Relaxed structures from a DFT study of atomic H adsorbed on Si-terminated C54-TiSi2(111) precovered with 6.6 I per nm²

They can include metastable forms and reference structures, such as a clean host or a free molecule. Learned potentials proposed many of the starting structures, and made any amorphous part.

A slab (HI9Si48Ti24), relaxed in rev-vdW-DF2 with the first 30 atoms held:
82
Lattice="11.8869 0 0 -3.2621 11.4608 0 0 0 22.5" pbc="T T F"
Si 0.07 2.651 6
Si 6.014 2.651 6
Si 2.945 6.471 6
Si 8.889 6.471 6
Si -0.123 10.292 6
Si 5.82 10.292 6
Si 3.042 1.896 6.934
Si 8.986 1.896 6.934
Si -0.026 5.716 6.934
Si 5.917 5.716 6.934
Si 2.849 9.536 6.934
Si 8.792 9.536 6.934
Ti 5.072 0.384 7.256
Ti 11.016 0.384 7.256
Ti 2.004 4.204 7.256
Ti 7.947 4.204 7.256
Ti -1.065 8.024 7.256
Ti 4.879 8.024 7.256
Ti -0.968 3.448 8.19
Ti 4.975 3.448 8.19
Ti 1.907 7.269 8.19
Ti 7.85 7.269 8.19
Ti -1.162 11.089 8.19
Ti 4.782 11.089 8.19
Si 1.062 1.936 8.512
Si 7.005 1.936 8.512
Si 3.937 5.757 8.512
Si 9.88 5.757 8.512
Si 0.868 9.577 8.512
Si 6.812 9.577 8.512
Si 3.967 1.234 9.432
Si 0.887 5.013 9.418
Si 6.85 5.034 9.433
Si -2.133 8.876 9.426
Si 9.899 1.217 9.466
Si 3.818 8.852 9.455
Si 2.89 3.477 9.742
Si 8.866 3.486 9.72
Si -0.168 7.267 9.676
Si 5.796 7.287 9.741
Si 2.714 11.114 9.729
Si 8.636 11.139 9.69
Si 5.931 2.72 10.504
Si 2.848 6.518 10.514
Si 8.732 6.506 10.522
Si -0.173 10.399 10.512
Si 0.008 2.676 10.705
Si 5.733 10.34 10.663
Ti 1.765 8.778 11.028
Ti 2.031 1.143 11.136
Ti -1.084 5.038 11.065
Ti 4.881 4.992 11.131
Ti 7.773 8.828 11.058
Ti 7.935 1.174 11.23
Ti 7.809 4.257 11.943
Ti -1.126 8.002 11.932
Ti 10.898 0.337 11.953
Ti 1.867 4.183 12.005
Ti 4.735 8.003 11.99
Si -2.175 10.261 12.018
Ti 4.976 0.331 12.062
Si 9.89 2.763 12.123
Si 0.855 6.51 12.115
Si 3.686 10.277 12.056
Si 6.755 6.569 12.213
Si 3.895 2.675 12.262
Si 6.207 2.49 12.869
Si 3.117 6.225 12.889
Si 9.089 6.393 12.871
Si 0.175 9.989 12.886
Si 6.499 9.346 13.249
H 0.857 3.151 13.285
Si -0.455 3.994 13.338
I 8.936 0.374 14.007
I 0.915 0.53 14.09
I 3.196 3.657 14.748
I -0.338 8.237 14.84
I 5.311 0.099 14.916
I 7.362 3.821 14.871
I 3.817 7.676 14.883
I 7.49 8.76 15.509
I -0.687 4.452 15.77

A slab (HI9Si48Ti24), relaxed in rev-vdW-DF2 with the first 30 atoms held:
82
Lattice="11.8869 0 0 -3.2621 11.4608 0 0 0 22.5" pbc="T T F"
Si 0.07 2.651 6
Si 6.014 2.651 6
Si 2.945 6.471 6
Si 8.889 6.471 6
Si -0.123 10.292 6
Si 5.82 10.292 6
Si 3.042 1.896 6.934
Si 8.986 1.896 6.934
Si -0.026 5.716 6.934
Si 5.917 5.716 6.934
Si 2.849 9.536 6.934
Si 8.792 9.536 6.934
Ti 5.072 0.384 7.256
Ti 11.016 0.384 7.256
Ti 2.004 4.204 7.256
Ti 7.947 4.204 7.256
Ti -1.065 8.024 7.256
Ti 4.879 8.024 7.256
Ti -0.968 3.448 8.19
Ti 4.975 3.448 8.19
Ti 1.907 7.269 8.19
Ti 7.85 7.269 8.19
Ti -1.162 11.089 8.19
Ti 4.782 11.089 8.19
Si 1.062 1.936 8.512
Si 7.005 1.936 8.512
Si 3.937 5.757 8.512
Si 9.88 5.757 8.512
Si 0.868 9.577 8.512
Si 6.812 9.577 8.512
Si 3.967 1.23 9.44
Si 0.88 5.014 9.432
Si 6.848 5.033 9.438
Si -2.152 8.867 9.414
Si 9.894 1.215 9.464
Si 3.818 8.844 9.455
Si 8.862 3.487 9.716
Si -0.177 7.269 9.692
Si 5.798 7.289 9.747
Si 2.714 11.101 9.707
Si 8.637 11.142 9.705
Si 2.889 3.471 9.75
Si 5.907 2.699 10.49
Si 2.835 6.507 10.511
Si 8.732 6.493 10.498
Si -0.189 10.395 10.484
Si 0.004 2.672 10.693
Si 5.732 10.336 10.673
Ti 1.756 8.781 11.027
Ti -1.091 5.03 11.087
Ti 4.877 4.989 11.142
Ti 7.783 8.819 11.078
Ti 2.037 1.142 11.163
Ti 7.92 1.175 11.212
Ti 7.828 4.273 11.945
Ti 10.876 0.337 11.971
Ti 5.001 0.41 11.963
Ti 1.844 4.186 12.01
Ti -1.082 8.046 11.959
Ti 4.722 8.014 11.984
Si 3.666 10.284 12.036
Si 9.879 2.74 12.1
Si -2.197 10.276 12.057
Si 0.84 6.517 12.224
Si 6.713 6.566 12.227
Si 3.867 2.691 12.297
Si 6.199 2.545 12.842
Si 9.032 6.494 12.842
Si 0.174 10.087 12.81
Si 3.129 6.223 12.883
H 0.869 3.063 13.204
Si 6.48 9.342 13.255
Si -0.446 3.907 13.364
I 8.916 0.339 14.081
I 0.872 0.516 14.13
I 3.161 3.669 14.765
I -0.323 7.563 14.759
I 7.329 3.796 14.879
I 3.815 7.676 14.891
I 1.564 11.277 14.85
I 7.542 8.699 15.477
I -0.717 3.847 15.841

A slab (HI9Si48Ti24), relaxed in rev-vdW-DF2 with the first 30 atoms held:
82
Lattice="11.8869 0 0 -3.2621 11.4608 0 0 0 22.5" pbc="T T F"
Si 0.07 2.651 6
Si 6.014 2.651 6
Si 2.945 6.471 6
Si 8.889 6.471 6
Si -0.123 10.292 6
Si 5.82 10.292 6
Si 3.042 1.896 6.934
Si 8.986 1.896 6.934
Si -0.026 5.716 6.934
Si 5.917 5.716 6.934
Si 2.849 9.536 6.934
Si 8.792 9.536 6.934
Ti 5.072 0.384 7.256
Ti 11.016 0.384 7.256
Ti 2.004 4.204 7.256
Ti 7.947 4.204 7.256
Ti -1.065 8.024 7.256
Ti 4.879 8.024 7.256
Ti -0.968 3.448 8.19
Ti 4.975 3.448 8.19
Ti 1.907 7.269 8.19
Ti 7.85 7.269 8.19
Ti -1.162 11.089 8.19
Ti 4.782 11.089 8.19
Si 1.062 1.936 8.512
Si 7.005 1.936 8.512
Si 3.937 5.757 8.512
Si 9.88 5.757 8.512
Si 0.868 9.577 8.512
Si 6.812 9.577 8.512
Si 3.971 1.236 9.429
Si 0.877 5.005 9.426
Si 6.845 5.042 9.434
Si -2.131 8.876 9.425
Si 9.897 1.208 9.465
Si 3.814 8.853 9.455
Si 2.893 3.473 9.737
Si 8.84 3.493 9.692
Si -0.159 7.271 9.683
Si 5.797 7.293 9.745
Si 2.716 11.112 9.731
Si 8.638 11.14 9.678
Si 5.93 2.72 10.508
Si 2.839 6.513 10.513
Si 8.731 6.518 10.517
Si -0.168 10.397 10.509
Si 0.05 2.691 10.741
Si 5.716 10.336 10.656
Ti 1.767 8.778 11.037
Ti 2.035 1.135 11.134
Ti -1.112 5.037 11.055
Ti 4.876 4.995 11.132
Ti 7.764 8.837 11.056
Ti 7.938 1.181 11.244
Ti 10.891 0.305 11.922
Ti 7.817 4.274 11.942
Ti -1.125 8.006 11.936
Si 9.888 2.816 12.023
Ti 1.896 4.191 12.016
Ti 4.737 8.016 11.991
Si -2.181 10.255 11.996
Ti 4.978 0.341 12.056
Si 0.858 6.517 12.112
Si 3.68 10.28 12.068
Si 6.746 6.575 12.21
Si 3.901 2.684 12.259
Si 6.197 2.499 12.875
Si 3.119 6.246 12.885
Si 9.088 6.403 12.87
Si 0.181 10.01 12.883
Si 6.497 9.359 13.251
Si -0.293 4.069 13.359
H 10.879 2.615 13.471
I 8.944 0.411 13.987
I 0.94 0.591 14.016
I 2.979 3.594 14.733
I -0.351 8.345 14.844
I 5.337 0.114 14.913
I 7.262 3.864 14.867
I 3.852 7.622 14.908
I 7.493 8.813 15.516
I -0.879 4.712 15.723

A slab (HI9Si48Ti24), relaxed in rev-vdW-DF2 with the first 30 atoms held:
82
Lattice="11.8869 0 0 -3.2621 11.4608 0 0 0 22.5" pbc="T T F"
Si 0.07 2.651 6
Si 6.014 2.651 6
Si 2.945 6.471 6
Si 8.889 6.471 6
Si -0.123 10.292 6
Si 5.82 10.292 6
Si 3.042 1.896 6.934
Si 8.986 1.896 6.934
Si -0.026 5.716 6.934
Si 5.917 5.716 6.934
Si 2.849 9.536 6.934
Si 8.792 9.536 6.934
Ti 5.072 0.384 7.256
Ti 11.016 0.384 7.256
Ti 2.004 4.204 7.256
Ti 7.947 4.204 7.256
Ti -1.065 8.024 7.256
Ti 4.879 8.024 7.256
Ti -0.968 3.448 8.19
Ti 4.975 3.448 8.19
Ti 1.907 7.269 8.19
Ti 7.85 7.269 8.19
Ti -1.162 11.089 8.19
Ti 4.782 11.089 8.19
Si 1.062 1.936 8.512
Si 7.005 1.936 8.512
Si 3.937 5.757 8.512
Si 9.88 5.757 8.512
Si 0.868 9.577 8.512
Si 6.812 9.577 8.512
Si 4.006 1.237 9.414
Si 0.903 5.043 9.435
Si 6.825 5.015 9.426
Si 3.748 8.845 9.433
Si -2.167 8.858 9.44
Si 9.967 1.202 9.465
Si 8.827 3.447 9.697
Si 2.903 3.466 9.712
Si -0.157 7.291 9.711
Si 5.76 7.277 9.71
Si 2.694 11.106 9.724
Si 8.685 11.126 9.768
Si 8.758 6.528 10.473
Si -0.252 10.298 10.489
Si 5.702 10.311 10.474
Si 5.946 2.679 10.636
Si 2.846 6.492 10.591
Si 0.052 2.722 10.776
Ti -1.115 5.011 11.047
Ti 2.057 1.132 11.068
Ti 7.959 1.115 11.054
Ti 4.871 4.966 11.096
Ti 1.792 8.792 11.115
Ti 7.727 8.802 11.097
Ti 1.896 4.306 11.939
Ti 5.061 0.476 12.002
Ti 7.819 4.134 11.966
Ti 4.775 7.979 11.963
Ti -1.192 8.075 11.955
Ti 10.954 0.409 12.072
Si 3.867 2.707 12.093
Si 9.828 2.669 12.128
Si 0.746 6.544 12.113
Si -2.284 10.336 12.203
Si 6.763 6.474 12.262
Si 3.69 10.304 12.264
Si 9.085 6.255 12.812
Si 6.013 10.083 12.823
Si 0.052 10.288 12.835
Si 2.843 6.764 13.159
Si 5.828 3.124 13.26
Si 1.262 1.443 13.417
H -0.329 1.483 13.52
I 9.03 3.471 14.604
I 1.152 3.813 14.578
I 2.832 11.362 14.631
I 5.863 7.318 14.662
I -1.762 7.59 14.832
I 6.831 11.123 15.029
I 2.059 0.252 15.534
I 2.156 7.298 15.593
I 5.181 3.548 15.684

A slab (I9Si48Ti24), relaxed in rev-vdW-DF2 with the first 30 atoms held:
81
Lattice="11.8869 0 0 -3.2621 11.4608 0 0 0 22.5" pbc="T T F"
Si 0.07 2.651 6
Si 6.014 2.651 6
Si 2.945 6.471 6
Si 8.889 6.471 6
Si -0.123 10.292 6
Si 5.82 10.292 6
Si 3.042 1.896 6.934
Si 8.986 1.896 6.934
Si -0.026 5.716 6.934
Si 5.917 5.716 6.934
Si 2.849 9.536 6.934
Si 8.792 9.536 6.934
Ti 5.072 0.384 7.256
Ti 11.016 0.384 7.256
Ti 2.004 4.204 7.256
Ti 7.947 4.204 7.256
Ti -1.065 8.024 7.256
Ti 4.879 8.024 7.256
Ti -0.968 3.448 8.19
Ti 4.975 3.448 8.19
Ti 1.907 7.269 8.19
Ti 7.85 7.269 8.19
Ti -1.162 11.089 8.19
Ti 4.782 11.089 8.19
Si 1.062 1.936 8.512
Si 7.005 1.936 8.512
Si 3.937 5.757 8.512
Si 9.88 5.757 8.512
Si 0.868 9.577 8.512
Si 6.812 9.577 8.512
Si 3.967 1.231 9.433
Si 0.883 5.007 9.417
Si 6.846 5.035 9.432
Si -2.136 8.879 9.425
Si 9.898 1.227 9.462
Si 3.816 8.853 9.457
Si 2.893 3.47 9.732
Si 8.86 3.487 9.712
Si -0.168 7.264 9.678
Si 5.798 7.288 9.743
Si 2.718 11.115 9.732
Si 8.63 11.14 9.695
Si 5.937 2.719 10.508
Si 2.837 6.509 10.507
Si 8.735 6.509 10.51
Si -0.169 10.393 10.518
Si 0.024 2.683 10.696
Si 5.747 10.354 10.668
Ti -1.106 5.018 11.037
Ti 1.767 8.764 11.04
Ti 2.036 1.142 11.131
Ti 4.872 4.992 11.119
Ti 7.774 8.822 11.066
Ti 7.944 1.184 11.242
Ti 7.822 4.267 11.94
Ti -1.137 7.984 11.94
Ti 10.922 0.382 11.974
Ti 1.89 4.181 11.996
Ti 4.744 8.016 11.992
Si -2.179 10.26 12.021
Ti 4.969 0.325 12.066
Si 9.877 2.793 12.097
Si 0.84 6.485 12.122
Si 3.688 10.281 12.057
Si 6.738 6.557 12.205
Si 3.899 2.677 12.257
Si 6.202 2.481 12.873
Si 3.107 6.252 12.876
Si 9.068 6.39 12.862
Si 0.166 9.973 12.892
Si -0.169 3.464 13.329
Si 6.498 9.379 13.259
I 8.944 0.404 14.018
I 0.939 0.502 14.156
I 3.041 3.607 14.716
I -0.32 8.139 14.823
I 5.306 0.073 14.919
I 7.237 3.856 14.86
I 3.881 7.617 14.898
I 7.511 8.782 15.506
I -0.793 4.179 15.69
